Within PBEsol, Ba2HfO6Pb (P4/mmm) (biaxially strained by +1.5% in the (001) plane) (remark: doubtful) is found to have an orientationally averaged effective hole mass (harmonic average) of 1.458 mₑ.
An atomically thin sheet of GeS was studied in WC (remark: doubtful), where its orientationally averaged effective hole mass (harmonic average) equals 0.366 mₑ.
Within TPSS, ordered Ge0.5Si0.5O2 (P21) is found to have an orientationally averaged effective hole mass (harmonic average) of 2.916 mₑ.
Within PBEsol, α-quartz SiO2 (P3221) (+1.5% biaxial strain in the (11-20) plane) (remark: doubtful) is found to have an orientationally averaged effective hole mass (harmonic average) of 3.665 mₑ.
Within LDA, GaInN7Sc5 (Cm) is found to have an orientationally averaged effective hole mass (harmonic average) of 0.647 mₑ.
Within PBE+D3(BJ), In4Ga4SSe7 (P3m1) (+1.5% biaxial strain in the (0001) plane, other dimensions held) (remark: doubtful: the gap is so narrow that the bands may be inverted) is found to have an orientationally averaged effective hole mass (harmonic average) of 0.154 mₑ.
Within PBE+D3(BJ), Sb2Se3 (Pnma) (biaxially strained by +2% in the (100) plane) is found to have an orientationally averaged effective hole mass (harmonic average) of 0.481 mₑ, an E_strained − E_unstrained of 4.965 meV/atom and a mean biaxial stress (tension positive) of 1.497 GPa.
AlInO4Zn (R3m) was studied in r2SCAN, where its orientationally averaged effective hole mass (harmonic average) equals 2.202 mₑ.
Sn3S4Se2 (Cm) (-2.25% biaxial strain in the (001) plane, other dimensions held) was studied in LDA, where its orientationally averaged effective hole mass (harmonic average) equals 0.739 mₑ.
Within PBE+U, Pb2HfTiO6 (Pmm2) (remark: doubtful) is found to have an orientationally averaged effective hole mass (harmonic average) of 0.571 mₑ.
Within r2SCAN, Al2LaO6Y (P21/c) is found to have an orientationally averaged effective hole mass (harmonic average) of 1.585 mₑ.
Ba3N2O12Si6 (P-3) (+2% strain along the [1-100] axis, no transverse cell relaxation) was studied in r2SCAN (remark: doubtful), where its orientationally averaged effective hole mass (harmonic average) equals 1.952 mₑ.
Ga3AlN4 (C2/m) was studied in PBEsol (remark: doubtful), where its orientationally averaged effective hole mass (harmonic average) equals 0.783 mₑ.
Ge5Si9 (C2) (-0.8% biaxial strain in the (001) plane) was studied in GFN1-xTB (tight binding) (remark: doubtful: the gap is so narrow that the bands may be inverted), where its orientationally averaged effective hole mass (harmonic average) equals 0.251 mₑ.
Within r2SCAN, Al3O6Sc (R3) (remark: doubtful) is found to have an orientationally averaged effective hole mass (harmonic average) of 1.086 mₑ.
Within PBEsol, Bi5Sb3Te12 (Pm) is found to have an orientationally averaged effective hole mass (harmonic average) of 0.138 mₑ.
T1-phase NaNbO3 was studied in MS2 (remark: doubtful), where its orientationally averaged effective hole mass (harmonic average) equals 1.802 mₑ.
Within r2SCAN, AlNbO4 (I41/a) is found to have an orientationally averaged effective hole mass (harmonic average) of 1.034 mₑ.
C2SiZr (P63mc) was studied in PBE, where its orientationally averaged effective hole mass (harmonic average) equals 0.691 mₑ.
ordered CdSn0.5Si0.5O3 (R3) (constrained to the Mg2SnSiO6 lattice) was studied in PBE (remark: doubtful), where its orientationally averaged effective hole mass (harmonic average) equals 1.888 mₑ.
Within revPBE, SnSi3O8 (P3) (remark: doubtful) is found to have an orientationally averaged effective hole mass (harmonic average) of 2.451 mₑ.
Within PBE, Cl6Cs2PbSn (P4/mmm) is found to have an orientationally averaged effective hole mass (harmonic average) of 0.161 mₑ.
An atomically thin sheet of GeSb2SeTe3 (-1.5% in-plane biaxial strain) was studied in PBEsol, where its orientationally averaged effective hole mass (harmonic average) equals 0.253 mₑ, its E_strained − E_unstrained equals 3.832 meV/atom and its average in-plane stress σ_2D (+ tensile, − compressive) equals -1.922 N/m.
Within PBEsol, AlLaO3 (P3m1) is found to have an orientationally averaged effective hole mass (harmonic average) of 1.176 mₑ.
ordered Zn2Ge0.5Si0.5O4 (P3m1) was studied in r2SCAN, where its orientationally averaged effective hole mass (harmonic average) equals 1.347 mₑ.
KO4ScSi (P63) was studied in SCAN, where its orientationally averaged effective hole mass (harmonic average) equals 2.750 mₑ.
Sc6Se2Te7 (C2/m) was studied in r²SCAN+D3(BJ), where its orientationally averaged effective hole mass (harmonic average) equals 0.317 mₑ.
GeMgN2 (P21/c) (biaxially strained by -2% in the (010) plane) was studied in revTPSS, where its orientationally averaged effective hole mass (harmonic average) equals 0.813 mₑ, its E_strained − E_unstrained equals 8.069 meV/atom and its mean biaxial stress (tension positive) equals -3.209 GPa.
Na3ScF2Br4 (I4/mmm) was studied in PBE, where its orientationally averaged effective hole mass (harmonic average) equals 2.786 mₑ.
HfO6PbSrTi (I-4) (biaxially strained by -2% in the (100) plane) was studied in PBEsol (remark: doubtful), where its orientationally averaged effective hole mass (harmonic average) equals 1.229 mₑ.
AlGaSb2 (P-4m2) was studied in PBE, where its orientationally averaged effective hole mass (harmonic average) equals 0.066 mₑ.
ordered LiTa0.5Nb0.5O3 (C2) (biaxially strained by +1% in the (100) plane) was studied in SCAN (remark: doubtful), where its orientationally averaged effective hole mass (harmonic average) equals 1.491 mₑ.